DFT results

D03-ordered AlFe3, magnesium-for-aluminum substitution (MgAl), substitution level 1/8 / DFT-PBEsol / energy of substitution: 2.0 eV
NaCl-type BiGd / DFT-PBEsol / V/N: 31 Å³ per atom
Na4BaAs2 (R-3m), (10-11) surface, 12.8 Å film / DFT-PBEsol / surface energy per unit area: 0.4 J/m²
HgSSe2Zn2 (Pm), gallium-for-zinc substitution (GaZn) (site 2 of 4), substitution level 1/8 / DFT-PBEsol / energy of substitution: 0.9 eV